{"compound": "Cu2O", "space_group": "Cmcm", "method": "r2SCAN", "remark": "elastically unstable", "elastic tensor component C44 [GPa]": 23.0, "elastic tensor component C55 [GPa]": 6.8, "elastic tensor component C66 [GPa]": -2.5}
{"compound": "CsEuTe3O8", "space_group": "P-1", "method": "r2SCAN", "average QTAIM atomic volume of Cs [Å^3]": 37.0, "average QTAIM atomic volume of Eu [Å^3]": 15.6, "average QTAIM atomic volume of Te [Å^3]": 17.6, "average QTAIM atomic volume of O [Å^3]": 16.3}
{"compound": "bcc elemental tantalum", "method": "r2SCAN", "ε″ (interband, 3 eV)": 14, "ε″ (interband, 5 eV)": 14}
{"compound": "Ni3P2", "space_group": "C2/m", "method": "r2SCAN", "n(Ni 3d) per atom summed over filled states": 8.8, "occupied Ni 3d band center relative to the Fermi level [eV]": -2.64, "n(P 3p) per atom summed over filled states": 3.7, "occupied P 3p band center relative to the Fermi level [eV]": -5.60}
{"compound": "Nb4MoIr5", "space_group": "P4/mmm", "method": "r2SCAN", "electronic density of states at the Fermi level N(E_F) [per eV per atom]": 0.77}
{"compound": "Sr2Ca2Mn3TiO12", "space_group": "Pm", "method": "r2SCAN+U", "Mn–O nearest-neighbor distance [angstrom]": 1.87, "Ti–O nearest-neighbor distance [angstrom]": 1.92, "Ca–O nearest-neighbor distance [angstrom]": 2.36, "Sr–O nearest-neighbor distance [angstrom]": 2.50}
{"compound": "HgTl", "space_group": "Pm-3m", "method": "r2SCAN", "unscreened Drude plasma energy [eV]": 8.20, "lowest plasmon energy ħω_pl [eV]": 2.41, "transparency window width above the plasmon energy [eV]": 0.00, "plasmonic figure of merit −ε′/ε″ at 633 nm": 2.2, "solar absorptance at zero transmittance [%]": 24, "visible light transmittance of a 10 nm film [%]": 61}
{"compound": "LaPtCu", "space_group": "P63/mmc", "method": "r2SCAN", "remark": "metallic, and in good metals electrons carry most of the heat", "Pugh's ratio B/G": 5.42, "compressional wave velocity [km s⁻¹]": 3.42, "shear sound velocity [km s⁻¹]": 1.31, "average elastic wave velocity v_m [km s⁻¹]": 1.49, "Debye temperature (Θ_D) [K]": 159, "κ_L,min [W m-1 K-1]": 0.43}
{"compound": "Cu10ZnAl6", "space_group": "P-31m", "method": "r2SCAN", "ε″ (interband, 3 eV)": 16, "ε″ (interband, 5 eV)": 5.7}
{"compound": "Sr2InBiAs", "space_group": "P21/m", "method": "r2SCAN+rVV10", "average interband ε₂ between 800 and 2500 nm": 14}
{"compound": "KYb(BH4)4", "space_group": "C2/c", "method": "r2SCAN", "net magnetic moment μ [μB/atom]": 0.00}
{"compound": "K3Al2P3", "space_group": "P21/m", "method": "r2SCAN+rVV10", "electron effective mass m_n* (density of states) [m0]": 1.9, "electron effective density of states (Nc) at 300 K [cm⁻³]": 6.4e+19, "energy separation to the next conduction band [eV]": 0.14, "hole eff. mass [m0]": 1.5, "hole density-of-states effective mass [m0]": 1.7, "effective valence band density of states (300 K) [cm⁻³]": 5.8e+19}